DFT results

## W (bcc) sigma-5 (310)[001] symmetric tilt boundary containing H, one solute atom per 0.79 nm²
RPBE results
remark: the same calculation in r2SCAN missed its lab check
segregation energy at the most stable site, relative to an interstitial site in bulk W (negative = favorable segregation): -1.00 eV